Computed values

At the r2SCAN+rVV10 level, a niobium-for-tungsten substitution (next to 1 As, 5 I and 2 W) in WAsI [Pm] (x_Nb = 12.5%) (remark: doubtful: the cells may differ in a second way, such as a distortion that only some of them made, so their differences needn't come from the stated change) shows a DOS within ~0.4 eV of EF of 0.385 states/eV per atom.